Computed values

decomposition of adsorbed RhH(CO)4 to adsorbed RhH(CO)3 and adsorbed CO on the Rh(111) surface by harmonic transition-state theory on rev-vdW-DF2 (remark: this method missed its lab check on barriers; a ligand is bound by another atom than usual; the barrier may be far too high, as the path may not begin at the reactant's lowest pose; it probably has a faster way to split) => log10 of the backward rate constant in site⁻¹ s⁻¹ at 300 °C and unit coverages 0.5
breakup of surface-bound CCO into adsorbed CO and a C adatom on the (321) face of molybdenum already carrying 18.9 oxygen atoms per square nanometer, 1.11 nm² surface supercell by harmonic transition-state theory on rev-vdW-DF2 (remark: this method missed its lab check on clean surfaces' barriers; the surface itself rearranges; the layer rearranges into a higher form than its reference, and a lower one may exist; an adsorbed state may be short-lived; the layer has a lower arrangement that the search missed; counts from the reactant's rearranged layer; may include a further rebuilding of the surface) => log10 of the backward rate constant in site⁻¹ s⁻¹ at 300 °C and unit coverages -20.6
bond-breaking step IrH(PF3)4* → Ir(PF3)4* + H* on oxygen-precovered iridium (111), 5.0 O nm⁻², 1.61 nm² surface supercell by harmonic transition-state theory on rev-vdW-DF2 (remark: this method missed its lab check on clean surfaces' barriers; a pose with a barely broken bond is lower; an adsorbed state may be short-lived; the saddle is mainly another motion than the bond's breaking) => log10 of the backward rate constant in site⁻¹ s⁻¹ at 300 °C and unit coverages 10.8
bond-breaking step CH3CH2I* → C2H5* + I* on oxygen-precovered ruthenium (0001), 9.8 O nm⁻², 1.02 nm² surface supercell by harmonic transition-state theory on rev-vdW-DF2 (remark: this method missed its lab check on clean surfaces' barriers; the layer rearranges into a higher form than its reference, and a lower one may exist; a structure isn't fully relaxed) => log10 of the backward rate constant in site⁻¹ s⁻¹ at 300 °C and unit coverages 3.3
the reaction Si3H8* → SiH3SiH2* + SiH3* on Si-terminated NbSi2(10-12) precovered with 16.9 Nb per nm², 1.53 nm² cell by harmonic transition-state theory on RPBE//rev-vdW-DF2 (remark: the surface itself rearranges; the layer rearranges into a lower form than its reference; an adsorbed state may be short-lived; the layer is metastable; only an estimate, as no saddle converged; may be too fast, as any rise to the separated fragments isn't counted; a reactant or product has no intact minimum) => log10 of the backward rate constant in site⁻¹ s⁻¹ at 300 °C and unit coverages -8.7
cleavage of the ring–SiI3 bond in cyclo[CH(SiI3)CHCHCHCH]*, giving (Cp)* and SiI3*, on the (010) face of NiSi terminated by Ni/Si (axes b < a < c) by harmonic transition-state theory on RPBE//rev-vdW-DF2 (remark: an adsorbate has partly split) => log10 of the backward rate constant in site⁻¹ s⁻¹ at 300 °C and unit coverages -2.0
Ti(CH3)Cl2* → Ti(CH3)Cl* + Cl* on C49 TiSi2(021) (Si-terminated, a < c < b setting) by harmonic transition-state theory on rev-vdW-DF2 (remark: this method missed its lab check on barriers; the saddle has no imaginary mode on a rigid slab; the barrier may be far too high, as the path may not begin at the reactant's lowest pose; the saddle is mainly another motion than the bond's breaking) => log10 of the backward rate constant in site⁻¹ s⁻¹ at 300 °C and unit coverages 4.4
elementary reaction SiF4* → SiF3* + F* on Si-terminated WSi2(112) (tetragonal phase) at a preadsorbed Si coverage of 14.5 nm⁻², 1.24 nm² surface supercell by harmonic transition-state theory on optB88-vdW//rev-vdW-DF2 (remark: the same calculation in rev-vdW-DF2 missed its lab check on clean surfaces' barriers; the surface itself rearranges; an adsorbed state may be short-lived; the barrier may be far too high, as the path may not begin at the reactant's lowest pose; the search may have missed a lower arrangement of the layer; DFT didn't follow the whole path) => log10 of the backward rate constant in site⁻¹ s⁻¹ at 300 °C and unit coverages -4.0